compound & system & method & remark & lowest single-hop barrier, charge +2, vacancy moving [eV] \\
\hline
oxygen vacancy, low-density amorphous InGaZnO$_{4}$, 4.75 g/cc & O site with 2 In + 1 Ga neighbours, averaged over 4 sites & HSE06 & a learned potential made the glass; not checked against measurements & 1.06 \\